When a (110) slab of FeCo4Al5 (P4/mmm) (8.0 Å film) is calculated with DFT-PBEsol, the work function is 4.9 eV.